cubic La₂O₃, W(La), on the 24d site with 6 O neighbours at a mean 2.45 Å, with the pure elements as reservoirs by r2SCAN with HSE06 band edges (remark: not checked against measurements) => formation energy with the Fermi level at midgap 3.26 eV, defect charge state q (EF at midgap) 3 e
gaseous ZrCl4(SMe2), name: tetrachloro(dimethyl sulfide)zirconium by G0W0@ωB97X-D3(BJ)//ωB97X-D3(BJ) (remark: not checked against measurements) => ionization energy of occupied level 1, counted from the highest, degenerate levels grouped 10.3 eV, ionization energy of occupied level 2, counted from the highest, degenerate levels grouped 11.2 eV, ionization energy of occupied level 3, counted from the highest, degenerate levels grouped 11.6 eV, ionization energy of occupied level 4, counted from the highest, degenerate levels grouped 12.1 eV, ionization energy of occupied level 5, counted from the highest, degenerate levels grouped 12.5 eV, ionization energy of occupied level 6, counted from the highest, degenerate levels grouped 13.0 eV
the gas-phase protolysis VOCl3 + HN(CH3)2 → VO(N(CH3)2)Cl2 + HCl by ωB97M-V//ωB97X-D3(BJ) (remark: this method missed its lab check on transition metals' reaction enthalpies) => ΔH_rxn at 298 K -23.2 kJ/mol, reaction Gibbs energy ΔrG at 100 °C and 1 bar -16.3 kJ/mol, reaction Gibbs energy ΔrG at 200 °C and 1 bar -14.3 kJ/mol, reaction Gibbs energy ΔrG at 300 °C and 1 bar -12.4 kJ/mol, reaction Gibbs energy ΔrG at 400 °C and 1 bar -10.7 kJ/mol
alpha-Al2O3 (R-3c), La on Al's site next to Y on Al's site, charge 0 by r²SCAN => Bader charge on a single O atom at 1.4 Å from the defect centre -1.52 e, Bader charge on a single O atom at 1.8 Å from the defect centre -1.61 e, Bader charge on a single O atom at 2.1 Å from the defect centre -1.63 e, Bader charge on a single O atom at 2.5 Å from the defect centre -1.67 e, Bader charge on a single O atom at 2.7 Å from the defect centre -1.58 e, Bader charge on a single O atom at 2.8 Å from the defect centre -1.60 e
the reaction MoF6* + SiI3* → MoF5* + SiFI3* on Si-terminated hexagonal MoSi2(10-11) by rev-vdW-DF2 (remark: this method missed its lab check; the surface itself rearranges; an adsorbate has partly split; a much lower path may exist; only an estimate, as no saddle converged; further bonds break past the saddle) => activation energy relative to the separately adsorbed reactants 1.84 eV
amorphous In-Ga-Zn oxide (In:Ga:Zn = 3:2:1), O atom (neighbours Ga at 1.89 Å (which has 3 O), Zn at 1.93 Å (4 O), In at 2.11 Å (5 O); 3.18 Å from the defect) at an O vacancy (charge 0; the missing O was bonded to 2 In, 1 Ga and 1 Zn; nearest metals Zn at 1.7 Å, Ga at 1.7 Å, In at 2.6 Å, In at 3.0 Å and In at 3.7 Å), 1 eV broadening, energy scale calibrated to ZnO's measured peak by r2SCAN with a full core hole (remark: such values missed their lab check; a learned potential made the glass) => O K-edge absorption threshold (taken at a cross-section of 0.25 Mb) 531.05 eV, E_centroid (O K-edge XAS, 528–548 eV) 538.62 eV, position of the 1st of 5 absorption peaks at the O K edge 533.1 eV, O K-edge NEXAFS peak energy (2nd peak out of 5) 535.3 eV, O K-edge XANES peak position (peak 3 of 5) 537.6 eV, oxygen K-edge absorption peak energy (4th of 5 peaks) 539.1 eV
gaseous Ru(acac)(CO), name: (acetylacetonato)(carbonyl)ruthenium by binary-encounter-Bethe (BEB) theory on G0W0 levels//ωB97X-D3(BJ) (remark: not checked against measurements) => total cross section for ionization by electron impact at 50 eV 24.4 Å², total cross section for ionization by electron impact at 70 eV 26.1 Å², total cross section for ionization by electron impact at 100 eV 25.8 Å², total cross section for ionization by electron impact at 200 eV 21.1 Å², total cross section for ionization by electron impact at 500 eV 12.7 Å², total cross section for ionization by electron impact at 1000 eV 7.76 Å²
Ir(MeCp)(cod)/purge/NH₃/purge thermal ALD cycle for Ir growth on Ir(100), doses: 10 Pa for 2 s then 100 Pa for 10 s, with 5 s purges, cod: 1,5-cyclooctadiene by a mean-field microkinetic model on rev-vdW-DF2 (worse than guessing on published processes) (remark: this model missed its lab check; the model has no sink for the precursor's carbon, so any that stays limits growth; rests on which adsorbates are assumed to crowd each other; the precursor may go on decomposing, so the real window may end far lower; near this end, the cycles swing, perhaps falsely, and their mean is taken) => bottom of the ALD process temperature window, scan of 50–400 °C 375 °C
Mg3CdTe4 (P-43m), Pd on Mg's site, an ordered alloy by DD-RSH-CAM (remark: spin-orbit coupling matters here, and is left out; less sure for a partly filled d or f shell) => (+1/0) level relative to the valence band maximum 0.50 eV, (+1/0) level's depth below the conduction band minimum 2.85 eV, (0/-1) level relative to the valence band maximum 1.40 eV, (0/-1) level's depth below the conduction band minimum 1.96 eV, (-1/-2) level relative to the valence band maximum 2.98 eV, (-1/-2) level's depth below the conduction band minimum 0.37 eV
orthorhombic Hf0.5Zr0.5O2 between TiN(111) electrodes with 5.6 more O per nm², Ti atom (bonded to 4 N at 2.08 to 2.12 Å and 2 O at 2.17 to 2.41 Å; bonded to the added N; in the electrode's outer plane that the polarization points away from) at N on O's site (1.3 Å outside the electrode's outer plane that the polarization points away from) in a stack by LAK ΔSCF on r2SCAN geometries (remark: atoms' shifts narrowly missed their lab check; one small model of the interface; the oxide has a head-to-head domain wall) => Ti 2p3/2 CEBE (zero at EF, scale calibrated to one measured line) 454.89 eV, Ti 2p BE shift vs. the mean BE inside the defect-free electrode -0.13 eV
aqueous-phase TS2 for Si-N bond dissociation of the silicon nitride cluster Si(NH₂)₂(OH)-NH₂ by H₃PO₄ accompanied by H₃O⁺, 3 further explicit waters, etchant at 1 mol/L, its parts already together, associative path; at this point: H transfer by B3LYP-D4/C-PCM => length of the Si–N bond to the leaving group 1.936 angstrom, imaginary frequency (absolute value) 876 cm^-1
P21/c Hf₀.₅Zr₀.₅O₂ co-doped with 3.12% Ga on the cation sublattice and 1.56% F on the anion sublattice, stress-free, one quasi-random Zr16Hf15GaO63F cell by r2SCAN+rVV10 (remark: not checked against measurements) => direction-averaged optical permittivity 4.69
first intermediate in the aqueous cleavage of the Zn-O bond of Zn(OH)(H2O)2-OZn(OH)(H2O)2 (a cluster model of an oxide of In, Ga, Zn or Sn, such as IGZO or ITO) by HF2⁻, 3 further explicit waters, etchant at 1 mol/L, a path on which the metal first binds the new group; at this point: with the bond whole and a new group other than water on the metal by ωB97M-V/SMD//B3LYP-D4 => Wiberg bond order (WBO) of the zinc–oxygen bond to the leaving group 0.17, partial charge on the central Zn from IAO population analysis 1.55 e, IAO charge on the leaving O -1.18 e, Wiberg index of the Zn–F bond just formed 0.15
bare tetragonal SrTiO3(001), SrO-ended, recoil ejection of O from the surface, kick along the outward normal to the O atom, which has 1 O-Ti and 4 O-Sr bonds to the surface and is outermost, 1.21 nm² cell at 0 K, one trajectory after a recoil of 10.05 eV by r2SCAN molecular dynamics (remark: the fragment may still share charge with the slab where its flight was stopped) => O height change z(4.98 fs) − z(0) 0.54 angstrom, O height change z(10.36 fs) − z(0) 1.07 angstrom, O height change z(15.29 fs) − z(0) 1.52 angstrom, O height change z(21.96 fs) − z(0) 2.05 angstrom, O height change z(29.52 fs) − z(0) 2.59 angstrom, O height change z(36.47 fs) − z(0) 3.03 angstrom
amorphous mixed oxide of indium, gallium and zinc in the atomic proportions 2:1:1, In atom (with a share of the trapped electrons; neighbours O at 2.10, 2.14, 2.23 and 2.36 Å; nearest metal In at 2.86 Å; 3.39 Å from the defect) at interstitial H (charge -1; as a hydroxyl; nearest metals Zn at 2.6 Å, Ga at 2.7 Å, In at 2.7 Å, In at 2.7 Å and Zn at 3.1 Å) by HSE06 on r2SCAN geometries (remark: such values missed their lab check, which had only other elements; a learned potential made the glass; it may ionize in a larger cell; metals trap two of the electrons, and in HSE06 such forms are almost never as stable as charge +1) => indium-115 quadrupolar coupling C_Q -282 MHz, quadrupolar asymmetry parameter ηQ 0.33
amorphous Ga-Zn-O with Ga:Zn = 2:1, Ga atom (bonded to 4 O; 2.33 Å from the defect) at interstitial H (charge -1; as a hydroxyl; nearest metals Ga at 2.3 Å, Zn at 2.4 Å, Ga at 2.5 Å, Ga at 2.5 Å and Zn at 2.7 Å) by LAK on r2SCAN geometries (remark: such values missed their lab check; a learned potential made the glass; metals trap two of the electrons; includes a lasting rearrangement of the glass) => nuclear quadrupole coupling constant C_Q of ⁷¹Ga 20.2 MHz
thermal atomic layer deposition of rhodium from [Rh(acac)(cod)] and NH₃ on the Rh(211) surface, doses: 10 Pa for 2 s then 100 Pa for 10 s, with 5 s purges, acac: acetylacetonate, cod: 1,5-cyclooctadiene by a mean-field microkinetic model on optB88-vdW//rev-vdW-DF2 (worse than guessing on published processes) (remark: this model missed its lab check; every site acts as a step edge in the model; the precursor already loosens a ligand as it lands; the model has no sink for the precursor's carbon, so any that stays limits growth; no sign that the precursor is stable) => T_max of the ALD window (temperature scan from 50 to 400 °C) 400 °C
phosphosilicate glass with one P to eight Si (modelled as Si32P4O74), reaction Si-O + CH3OH → Si-OCH3 + H-O of one molecule with one Si-O bond, lowest found in a search over such bonds by r2SCAN+rVV10 (remark: barely checked against measurements; the glass is a bond-switching model; probably about 0.2 eV too low, to judge by coupled cluster on molecules) => transition-state energy relative to the gas-phase molecule and pristine glass 0.19 eV
AlInP₂ (P4̄m2), Cr(In), with the pure elements as reservoirs by HSE (remark: a hybrid suits this metal reservoir poorly; not checked against measurements) => formation energy with the Fermi level at midgap 0.84 eV, defect charge state q (EF at midgap) -1 e, ΔEf(q = +1) with the Fermi energy at the VBM 0.80 eV, ΔEf(q = 0) with the Fermi energy at the VBM 0.96 eV, ΔEf(q = -1) with the Fermi energy at the VBM 1.98 eV, ΔEf(q = -2) with the Fermi energy at the VBM 4.13 eV
diffusion of the pair of substitutional S and a vacancy on Si sites along the coincidence interface of Si-terminated CoSi2(111) with β-Si3N4(0001), matched at 4:1 surface cells, rotated by 0°, Si3N4 strained by -1.2% and -1.2% by r²SCAN (remark: this method missed its lab check; an idealized interface; depends on the coverage, as the cell is narrow) => migration energy barrier in the [1̄01] direction 2.17 eV, migration energy barrier in the [12̄1] direction 2.17 eV, excess migration barrier over bulk for the easiest direction 0.08 eV, migration barrier in the easiest direction minus the bulk's, plus the segregation energy -0.56 eV
Nb (Im3̄m), substitutional In (Nb site) at the 1/2⟨111⟩ dislocation of screw character, Burgers vector 1/2⟨111⟩, line along ⟨111⟩, one defect per 8.5 Å of line by GGA-PBEsol (remark: the same calculation in r2SCAN missed its lab check in other metals; only the best place tried, as it's hardly bound or is repelled) => dislocation binding energy Eb (Eb > 0 means attraction) -0.10 eV
InGaZnO₄ quenched into the amorphous state at 3 K ps⁻¹, Zn atom (bonded to 4 O at 1.87 to 2.06 Å), defect-free, quenched sample 6 by LAK on r2SCAN geometries (remark: such values missed their lab check; a learned potential made the glass) => C_Q (e²qQ/h) of ⁶⁷Zn 20.8 MHz
bare Al(111) surface, ordered monolayer of the sulfonic acid C4H10O3S (R-SO3H → RSO3* + ½ H2, R = butyl), 4.84 molecules per nm², 1 per cell by rev-vdW-DF2 (remark: this kind of calculation missed its lab check; such tilts were far too large) => off-normal tilt of the molecular chains 38 degrees
As in place of one Si atom 1.9 Å below the Co/Si-terminated CoSi2(110) surface by r2SCAN+rVV10 on rescaled rev-vdW-DF2 geometries (remark: the same calculation in rev-vdW-DF2 missed its lab check on pure metals) => substitutional impurity formation energy (μ_As set by gaseous AsH₃ minus 3/2 H₂, μ_Si by bulk solid Si) 0.18 eV, segregation energy ΔE_seg referenced to a like site 3.8 Å beneath the surface (negative values favour this site) 0.04 eV
chlorine-terminated (101) surface of α-cristobalite SiO₂ with 4.9 Cl atoms/nm², Ga atom (in C2H6Ga; bonded to 2 C, and to Cl of the surface) of reacted GaMe3 (split into C2H6ClGa (with Cl from the slab, with no bond to the surface) and CH3 (on Si)), coverage 0.61 per nm² by PBEsol ΔSCF on r2SCAN+rVV10 geometries (remark: its lab check passed, but had no case like this; its calibration, in a metal, may not carry over; other products may be lower) => Ga 2p3/2 core ionization energy (relative to the vacuum level of the surface with no adsorbate, calibrated using one experimental peak) 1123.26 eV
near-interface As dangling bond back-bonded to one Al, one Ga and one In in Al₂O₃/As-terminated In₀.₅Ga₀.₅As(001), 1.1 Å into the In0.5Ga0.5As from interface 1, the upper As-terminated (001) face of In0.5Ga0.5As against Al2O3, total charge 0, reaction: among the atoms of As-H + HF, a step that breaks As-H, Al-O and F-H and forms As-As, O-Al, O-Al, Al-O, Al-O and H-H by HISS (remark: one path at one site in one model; an end point may not be fully relaxed; may include a change elsewhere in the stack; not checked against measurements) => reaction energy (negative = exothermic) -1.48 eV
2H-AlN, (Hf(Al) + Ti(Al)) complex, charge +1, spin 1/2, about Cs symmetry, nucleus: Hf with 5 N at 2.01 to 2.90 Å, part of the defect, 3.15 Å from the atom with the most spin by HSE => spin density integrated over the atom's Voronoi cell 0.029 electrons, integrated p spin density inside the atomic PAW sphere 0.001 electrons, atomic d spin population ρd (PAW sphere) 0.024 electrons
monoclinic As2Se3 (P21/c), Ca on As's site, on the 4e site with 3 Se neighbours at a mean 2.42 Å by DD-RSH-CAM => d_min(Ca–Se), q = +3 2.92 angstrom, calcium displacement from the lattice site in the +3 charge state 1.49 angstrom, d_min(Ca–Se), q = +1 2.89 angstrom, calcium displacement from the lattice site in the +1 charge state 1.23 angstrom, d_min(Ca–Se), q = -1 2.85 angstrom, calcium displacement from the lattice site in the -1 charge state 0.66 angstrom
bare Cu(111), O atom (bonded to 3 Cu of the surface) of the adsorbed product of the step MoO2Cl2 → MoOCl2* + O*, coverage 1.14 per nm² by r2SCAN on r2SCAN+rVV10 geometries (remark: not fully relaxed in its magnetic state; the product may have lower forms) => O Bader charge (ground state) -0.97 e, final-state partial charge on O from Bader analysis, including the charge of the core hole -0.72 e, core-hole-induced increase in the adsorbate's Bader electron count (overestimates CT) 0.79
bare (1̄11) surface of monoclinic ZrO₂, C atom (in C3H9Si; bonded to 3 H and Si; one of 3 alike) of reacted SiMe3(OMe) (split into C3H9Si (on O) and CH3O (on Zr)), coverage 0.75 per nm² by r2SCAN on r2SCAN+rVV10 geometries (remark: other products may be lower) => C Bader charge (ground state) -0.71 e, final-state partial charge on C from Bader analysis, including the charge of the core hole -1.40 e, core-hole-induced increase in the adsorbate's Bader electron count (overestimates CT) 0.09, CLS_max − CLS_min for C 1s over like atoms (initial state) 0.17 eV
O(2×1)/Mo(110) with threefold-hollow adsorption at θ_O = 0.5, N atom (in C8H21N2Si; bonded to H, C and Si; donating an H bond to O) of reacted SiH2(NHtBu)2 (split into C8H21N2Si (on O) and H (on Mo)), coverage 0.55 per nm² by r2SCAN ΔSCF on r2SCAN+rVV10 geometries (remark: its lab check passed, but had no case like this; other products may be lower) => binding energy of the N 1s photoemission line (zero at the Fermi level, calibrated using one measured line) 398.54 eV
β-Si₃N₄(0001) surface with 6.0 NH₂/nm² and 6.0 NH/nm², reaction N-H* + N-Al(NH2)2* → (N)2Al(NH2)* + NH3 (condensation; following N-H* + AlMe3 → N-AlMe2* + CH4 and then N-AlMe2* + NH3 → N-AlMe(NH2)* + CH4 and then N-AlMe(NH2)* + NH3 → N-Al(NH2)2* + CH4; the grafted Al is bonded to one N and two NH2 of the surface), 1.50 nm² cell by r2SCAN+rVV10 (remark: not checked against measurements) => activation energy 0.59 eV, reverse activation energy relative to the adsorbed products 0.07 eV